Computed values

1. amorphous Si71P29 oxide: r2SCAN (remark: a learned potential made the glass) static dielectric constant 4.25